First-principles data

HSE06 hybrid DFT gives δ′-NbN (P63/mmc, No. 194) (P = 1.5 GPa, initial structure type NiAs) (remark: doubtful: it includes the strain energy of another functional's geometry) an enthalpy relative to the P63/mmc phase of -49.02 meV/atom.

sX-LDA gives tetragonal Pt2In (I4/mmm, No. 139) (at 15 GPa) (remark: doubtful: it includes the strain energy of another functional's geometry) an enthalpy relative to the P63/mmc phase of 110.9 meV/atom.

PET-OMat-S (machine-learned potential) gives D03 Mn3Ga (at 4 GPa) an enthalpy relative to the P63/mmc phase of -13.70 meV/atom.